DFT results

methylated amorphous SiO2 as a model for SiOCH, with 2.8 Si–CH3 nm⁻² and 1.4 OH nm⁻², inhibitor layer of butylamine (bound by BuNH2 + OH* → C4H10N* + H2O), simulation cell cross-section 1.45 nm² by rev-vdW-DF2//r²SCAN+rVV10 (remark: r2SCAN+rVV10 missed its lab check on layers' densities and losses; another form might fill its gaps; one patch of a glass that a learned potential made; the slab may have a lower form; this layer may not form) -> reaction energy per added molecule (from 0 to 0.7 per nm²) 0.07 eV, reaction energy per added molecule (from 0.7 to 1.4 per nm²) 1.14 eV